Simulation summary

At the r2SCAN on r2SCAN+rVV10 geometries level, a surface Al atom (bonded to 4 O, and to O of the adsorbate; 1.1 Å below the adsorbate-free surface's top heavy atom) beside intact adsorbed Hf(MeCp)2Me(OMe) on amorphous Al₂O₃ with 7.2 OH groups/nm² (coverage = 0.45/nm2) (remark: one small patch, and a learned potential made the glass; the surface is metastable, as it has a lower form; a bond of the surface opens) shows a Bader charge of Al (ground state) of 2.51 e and a Bader charge of Al (with the core hole, counting its charge) of 2.96 e.
According to PBE0-D3(BJ)//ωB97X-D3(BJ), an intermediate of the gas-phase ligand exchange Ir(Me-amd)(CO)2 + SiH3N(CH3)2 → Ir(N(CH3)2)(CO)2 + SiH3N(C(CH3)(NCH3))(CH3) (singlet, with both the old and the new bonds; Me-amd: N,N'-dimethylacetamidinate) (remark: not checked against measurements) has an enthalpy at 298 K relative to the separated reactants of -9.3 kJ/mol.
According to harmonic transition-state theory on RPBE//rev-vdW-DF2, cleavage of Ni(CO)₄* into Ni(CO)₃* and CO* on δ-Ni₂Si(100) terminated by Ni (axis convention b < a < c) (remark: it probably has a faster way to split; no saddle, as the path falls straight to the products) has a log10 of the forward rate constant in s⁻¹ (200 °C) of 7.7, a log10 of the forward rate constant in s⁻¹ (300 °C) of 8.4, a log10 of the forward rate constant in s⁻¹ (400 °C) of 8.9, a log10 of the backward rate constant in s⁻¹ (300 °C, per site at unit coverages) of -6.0 and a log10 of the reaction probability per collision from the gas (300 °C) of -0.5.
At the r2SCAN+rVV10 level, the reaction AlMe3 → AlMe2* + Me* (dissociative adsorption) on pristine Co(0001) surface (surface cell area 0.84 nm²) (remark: this method missed its lab check on barriers; a barrierless path may exist; other bonds change too) shows an activation barrier (from the start of the path) of 0.10 eV, a transition-state energy (relative to the separated reactants) of -1.45 eV and a reverse barrier of 0.94 eV.
According to r2SCAN with semicore states, an O atom (bonded to 2 In and 1 Ga at 1.80 to 2.23 Å) in amorphous indium-gallium oxide (2:1 In:Ga) (defect-free quenched configuration #4) (remark: such values missed their lab check; a learned potential made the glass) has a quadrupole coupling C_Q of ¹⁷O of -5.05 MHz.
At the r2SCAN with semicore states level, an In atom (bonded to 5 O at 2.04 to 2.20 Å) in amorphous indium-gallium oxide (3:1 In:Ga) (defect-free quenched configuration #6) (remark: such values missed their lab check, which had only other elements; a learned potential made the glass) shows a quadrupole coupling C_Q of ¹¹⁵In of 308 MHz.
At the RPBE level, a supported cluster of 6 manganese atoms on bare β-Mo₂N(001) (minimum-energy configuration found, non-reacted with the surface) (remark: the same calculation in r2SCAN+rVV10 missed its lab check; rests on an intact structure that is metastable against reacting with the surface) shows a binding energy per atom against isolated adatoms (positive if bound) of 0.40 eV, an energy to detach one atom as an isolated adatom of 0.40 eV, a binding energy per atom against free atoms (positive if bound) of 2.67 eV, an energy to split into adsorbed clusters of 4 and 2 atoms of 0.97 eV and an energy to split into adsorbed clusters of 3 and 3 atoms of 0.96 eV.
According to ωB97M-V/SMD//B3LYP-D4, Si-Si bond breaking in SiF₂-Si by HF₂⁻/NH₄⁺ in water, edge site, ten-atom Si cage with H termination, (100)-face cluster model (associative mechanism, 3 additional explicit waters, preformed etchant complex at 1 mol/L) (remark: this method missed its lab check; no saddle was found, so a constrained structure stands in for it) has a Gibbs energy of the second transition state relative to the separated reactants (Si-Si breaks, 25 °C) of 43.5 kJ/mol.
At the r2SCAN with HSE06 band edges level, strontium incorporated on the titanium sublattice (Sr_Ti) in tetragonal perovskite barium titanate (using elemental reference phases for the atomic chemical potentials) (remark: the perfect host is probably unstable at 0 K; not checked against measurements) shows a formation energy with Fermi level in mid gap of 5.22 eV and a most stable charge with Fermi level in mid gap of -2 e.
At the HSE06 level, interstitial beryllium (Beᵢ) in silicon (charge +1, spin 1/2, about D3d symmetry, nucleus: Si with 4 Si at 2.35 to 2.37 Å, 4.47 Å from the atom with the most spin, mean of 6 alike) (remark: the isotropic part lacks core polarization) shows an isotropic ²⁹Si hyperfine coupling a of -19.9 MHz and an axial ²⁹Si hyperfine coupling b (A∥ = a + 2b) of 0.39 MHz.
According to r2SCAN, cleavage through a sheet of Ag on Cu sites in the (100) plane of Cu (space group Fm-3m) (3.92 Ag per nm² or 1 per 4 primitive cells of the plane, neutral cell, cut between atomic planes 1.79 Å apart, with Ag in the crystal before cleaving) has a Bader charge of Ag of -0.17 e, a shortest Ag-Cu distance of 2.527 Å and an expansion normal to the sheet of 0.19 Å.
According to HSE06, F on N's site with added H near the interface of SiO2 on the polar faces of GaN (3.2 Å into the GaN from interface 1, the Ga face, (0001), of GaN against SiO2) (remark: one site in one model; its depth differs with its charge) has a net spin moment (charge state +3) of 0.00 μB.
At the DD-RSH-CAM level, Cl on Te's site in Mg3CdTe4 (space group P-43m) (an ordered alloy) shows a distance from the Cl atom to its nearest neighbour, Mg (charge +1) of 2.58 Å, a displacement of the Cl atom from the lattice site (charge +1) of 0.35 Å, a distance from the Cl atom to its nearest neighbour, Mg (charge -1) of 2.37 Å and a displacement of the Cl atom from the lattice site (charge -1) of 1.14 Å.
At the one-shot HSE06 on r2SCAN+rVV10 orbitals and geometries level, a freestanding (001)-oriented rutile TiO₂ (P42/mnm) film 10 cation layers thick (2×2 surface unit cell, area 84 Å², HF adsorbed on both sides, 8 on each) (remark: this method missed its lab check; sensitive to the arrangement of H; the k-mesh can miss a band edge) shows an ionisation energy (from the bulk band edge, face with the higher vacuum level) of 8.36 eV and an ionisation energy (from the bulk band edge, face with the lower vacuum level) of 8.34 eV.
According to r2SCAN, an N vacancy near the interface of SiO2 on Si3N4 (model 2) (a-Si₃N₄ side, 4.9 Å from interface 2, site with 3 Si nearest neighbors) (remark: one site in one model; a metastable level in HSE06; not converged with the cell's size; the same calculation in HSE06 missed its lab check) has a transition level above valence band of amorphous Si3N4 (+1/0) of 1.90 eV and a transition level above valence band of amorphous Si3N4 (0/-1) of 1.53 eV.
According to PBEsol, adsorbed atomic N on the (110) surface of RuAl (space group Pm-3m) (unreconstructed, with the step along [1-11], on the vicinal (5 4 -1) surface with terraces 10.9 Å wide, one N per 10.3 Å of step, with N in the terrace's middle, bonded to 2 Ru of the terrace) (remark: converged only to about 0.04 eV) has a change in the work function from the clean surface's (the lower of its 2 distinct values) of 0.10 eV and a change in the work function from the clean surface's (the higher of its 2 distinct values) of 0.11 eV.
At the r2SCAN level, InN (P63mc) with S on 6.25% of the N sites (2.0×10²¹ cm⁻³) (periodic array of neutral dopants, at the undoped r2SCAN lattice) (remark: not checked against measurements) shows a change from spin-orbit coupling in the Fermi level's depth in the band (undoped host with as many electrons in rigid bands) of -0.002 eV.
According to PBEsol at r2SCAN's lattice, a defect pair of interstitial hydrogen and aluminum incorporated on the silicon sublattice (Hᵢ–Al_Si) in 3C-silicon carbide (space group F-43m, #216) (3C polytype, charge 0, Cs symmetry, local vibrational mode: the highest of 3, mainly a stretch of C-H) (remark: rough, as the stretch pulls hard on its neighbours) has a harmonic wavenumber of 2617 cm-1.
According to HSE06 on r2SCAN geometries, an O atom (bonded to 2 In and 1 Ga; 2.87 Å from the defect) at an O vacancy with one H 2.3 Å away (charge -1; as H on metal; the missing O was bonded to 1 In and 2 Ga; the metals nearest to the vacant site are Ga at 1.5 Å, Zn at 1.6 Å, Zn at 2.3 Å, Ga at 2.5 Å and Ga at 3.0 Å) in amorphous InGaZnO4 (remark: such values missed their lab check; a learned potential made the glass; metals trap two of the electrons, and in HSE06 such forms are almost never as stable as charge +1) has a quadrupole coupling C_Q of ¹⁷O of 5.84 MHz.
At the binary-encounter-Bethe (BEB) theory on G0W0 levels//ωB97X-D3(BJ) level, gaseous MgI2 (name: magnesium diiodide) (remark: not checked against measurements) shows a total electron-impact ionization cross section at 100 eV of 12.1 Å², a total electron-impact ionization cross section at 200 eV of 8.59 Å², a total electron-impact ionization cross section at 500 eV of 4.61 Å² and a total electron-impact ionization cross section at 1000 eV of 2.70 Å².
According to ωB97M-V/SMD//B3LYP-D4 with 12 explicit outer waters, the aqueous equilibrium [MoO(OH)3(H2O)] + HSO4⁻ + H⁺ ⇌ [MoO(SO4)(OH)(H2O)3] (ligand, in any protonation state: sulfate) (remark: not checked against measurements, and ωB97M-V/SMD's mean absolute error on binding constants is 2.5 log units) has a log10 of the equilibrium constant at 25 °C of 5.5 and a standard Gibbs energy of reaction at 25 °C of -31.1 kJ/mol.
According to DD-PBE0 on HSE06 geometries, niobium incorporated on the hafnium sublattice (Nb_Hf) in baddeleyite-type hafnium oxide (charge 0, spin 1/2, about C1 symmetry, nucleus: Hf with 7 O at 2.05 to 2.24 Å, 3.4 Å from the atom with the most spin) (remark: hardly checked against measurements for such a metal; the isotropic part lacks core polarization) has an isotropic ¹⁷⁷Hf hyperfine coupling a of 6.29 MHz and an axial ¹⁷⁷Hf hyperfine coupling b (A∥ = a + 2b) of 0.52 MHz.
According to r2SCAN on HSE06 geometries, a defect pair of a tin vacancy and tantalum incorporated on the tin sublattice (V_Sn–Ta_Sn) in rutile tin dioxide (space group P4₂/mnm, #136) (charge -2, spin 1/2, about C1 symmetry, nucleus: Sn with 6 O at 1.93 to 2.12 Å, 2.1 Å from the atom with the most spin) (remark: the isotropic part lacks core polarization) has an isotropic ¹¹⁹Sn hyperfine coupling a of 173 MHz and an axial ¹¹⁹Sn hyperfine coupling b (A∥ = a + 2b) of 6.10 MHz.
At the HSE06 ΔSCF on r2SCAN+rVV10 geometries level, a surface O atom (bonded to H and Ga, and to Ga of the adsorbate; 0.3 Å below the adsorbate-free surface's top heavy atom) beside the adsorbed product of the step O-GaEt2* + H2O → O-GaEt(OH)* + C2H6 (earlier: GaEt3 binds at O-H and loses Et as C2H6) on hydroxylated β-Ga₂O₃(010) at a terminal OH coverage of 5.8 nm⁻² and a bridging OH coverage of 5.8 nm⁻² (coverage = 0.73/nm2) (remark: its lab check passed, but had no case like this; the product may have lower forms) shows a core-level O 1s binding energy (from the vacuum level of the adsorbate-free surface, calibrated to one measured line) of 537.90 eV and a core-level O 1s binding-energy shift (relative to the substrate's own line) of 2.14 eV.